DFT results

Task: estimate the r2SCAN meta-GGA result for an isolated Si impurity in monoclinic La5Ir2 in No. 15 (remark: it replaces Ir; with a chemical potential of -2.08 eV for the replaced atom).
Answer: dissolution energy from the elemental solute -1.47 eV

Q: What does r2SCAN meta-GGA give for an isolated Mn impurity in orthorhombic YNiGa2 in No. 63 (remark: it replaces Ga; with a chemical potential of -0.81 eV for the replaced atom)?
A: The dissolution energy from the elemental solute is 0.18 eV.

Task: estimate the r2SCAN meta-GGA result for an isolated Pd impurity in famatinite-type Cu3SbSe4 (remark: it replaces Sb; with a chemical potential of -0.5 eV for the replaced atom).
Answer: dissolution energy from the elemental solute -0.14 eV

Q: What does r²SCAN+rVV10 give for a dilute Ga solute in In4Sb3As in P-43m (remark: it replaces In; with a chemical potential of -0.4 eV for the replaced atom)?
A: The dissolution energy from the elemental solute is -0.34 eV.